DFT results

GGA-PBE run on NaAgO (sodium silver oxide) [F-43m], (110) face, film thickness 5.9 Å (remark: doubtful: it includes the strain energy of another functional's geometry) finished: surface energy σ = 0.24 J m⁻²
GGA-PBE run on Ge3Si11 [Imm2], boron-for-silicon substitution (site 4 of 11), 9.09% B-doped (remark: doubtful) finished: total spin moment m_s of the cell = 0.020 Bohr magnetons, largest on-site spin moment = 0.003 Bohr magnetons